Task: estimate the DFT (PBEsol) result for WSiC₂(112̄0) [P3m1, trigonal] (thickness t = 7.7 Å).
Answer: work function 4.6 eV

Q: What does optB86b-vdW give for Sc substituting for Ti in AlB2-type TiB2 [P6/mmm] (1 in 8)?
A: The density of states within about 0.4 eV of the Fermi level is 0.133 states/eV per atom.